rev-vdW-DF2 predicts that a cluster of 4 Cu atoms on the bare monoclinic ZrO2(-111) surface (lowest-energy isomer identified, without surface reaction) (remark: the same calculation in r2SCAN+rVV10 missed its lab check) has a binding energy per atom against isolated adatoms (positive if bound) of 1.11 eV, an energy to detach one atom as an isolated adatom of 1.80 eV, an energy per atom relative to the bulk metal of 1.24 eV, a binding energy per atom against free atoms (positive if bound) of 2.36 eV and an energy to split into adsorbed clusters of 2 and 2 atoms of 0.82 eV. r2SCAN+rVV10 predicts that a surface Ru atom (bonded to H, 6 Al and 4 Ru, and to Ge of the adsorbate; 0.1 Å above the adsorbate-free surface's top heavy atom; one of 2 alike) beside reacted GeH4 (split into GeH2 (on Ru) and 2 × H (on Ru)) on clean RuAl(110) (adsorbed at an areal density of 1.00/nm²) (remark: other products may be lower) has a bond length Ru-H of 1.76 Å, a shortest bond length Ru-Al of 2.58 Å, a longest bond length Ru-Al of 2.66 Å, a shortest bond length Ru-Ru of 2.94 Å, a longest bond length Ru-Ru of 3.05 Å and a bond length Ru-Ge (to the adsorbate) of 2.48 Å. transition-state theory on optB88-vdW//r2SCAN+rVV10 gives bis(ethylcyclopentadienyl)ruthenium adsorbed on a full inhibitor layer of pivalic acid (bound by tBuCOOH + OH* → C5H9O2* + H2O; 2.8 per nm²) on OH-terminated amorphous SiO2 (4.1 OH nm⁻²) (1.45 nm² periodic slab, gas held at 10 Pa) (remark: not checked against measurements; one patch of a glass that a learned potential made; the slab has a lower form; with estimated vibrations) a log10 of the equilibrium fractional coverage by the intact molecule, ignoring reactions (250 °C) of -6.1. PBEsol on rescaled r2SCAN geometries (VASP) predicts that S_Si at a single Shockley stacking fault (1SSF) of type (3,1) on (0001) in CSi [#186] (4H stacking, Zhdanov numbers ordered toward the Si-polar face, net charge 0, vs. its bulk k site) (remark: not checked against measurements; a lower structure may be missing) has a site energy (0.9 Å from the fault's middle towards the anion face, in cubic stacking) of -0.073 eV and a site energy (1.6 Å from the fault's middle towards the cation face, in hexagonal stacking) of 0.018 eV. r2SCAN gives interstitial C at the coherent interface of C54 TiSi2(001) with O-terminated α-quartz SiO2(0001) (most stable interstitial site, one solute atom per 0.59 nm², matched at 1:1 surface cells, rotated by 0.1°, SiO2 strained by -2.9% and -3.4%, with a the shortest axis and c the longest) (remark: not checked against measurements; an idealized interface, with no sites tried inside the SiO2) a segregation energy from an interstitial site in bulk TiSi2 (negative if bound) of -1.94 eV. RPBE ΔSCF on r2SCAN+rVV10 geometries gives an O atom (bonded to C, and to Ti of the surface) of intact adsorbed benzaldehyde on clean TiN(100) (adsorbed at an areal density of 0.86/nm²) (remark: its lab check passed, but had no case like this) a core-level O 1s binding energy (from the Fermi level, calibrated to one measured line) of 530.98 eV. rev-vdW-DF2 with spin-orbit coupling predicts that single-layer MoS2 stacked on polar single-layer CuGaP2Se6 (2×2-on-1×1 heterostructure, misfit strain in the polar layer, its Cu side in contact, its dipole directed toward MoS2) (remark: not checked against measurements) has a valence band offset (MoS2's edge minus the polar layer's) of -0.455 eV, a valence band edge of MoS2 relative to the vacuum below the polar layer of -6.261 eV, a conduction band offset (MoS2's edge minus the polar layer's) of 0.324 eV and a conduction band edge of MoS2 relative to the vacuum below the polar layer of -4.579 eV. r2SCAN on HSE06 geometries gives a vacancy on the O sublattice in cubic O3Y2 (charge -1, spin 1/2, about C1 symmetry, nucleus: Y with 6 O at 2.25 to 2.34 Å, 3.85 Å from the atom with the most spin) (remark: hardly checked against measurements for such a metal; the orbital term is left out, and may be large; the isotropic part lacks core polarization) an isotropic ⁸⁹Y hyperfine coupling a of -9.66 MHz and an axial ⁸⁹Y hyperfine coupling b (A∥ = a + 2b) of -0.78 MHz.